When Cd2ClF3 (Cmcm) is calculated with DFT-HSE06, the computed energy gap is 4.34 eV.
We ran DFT-r2SCAN on Mg2Rh3Ge2 (R3m) and found that its nearest-neighbour Mg–Rh distance is 2.51 Å and its nearest-neighbour Rh–Ge distance is 2.53 Å.
When GdYO2Te (I4mm) is calculated with r2SCAN shifted to the HSE06 gap, the long-wavelength index of refraction is 2.53, the optical dielectric constant is 6.40, the index of refraction n for 589 nm light is 2.73, the long-wavelength refractive-index anisotropy is 0.233, the birefringence value (Δn) at λ = 589 nm is 0.354 and the direct absorption onset at α = 1 μm⁻¹ is 2.84 eV.
When Pd5CdP (P4/mmm) is calculated with DFT-r2SCAN, the incompressibility is 164 GPa.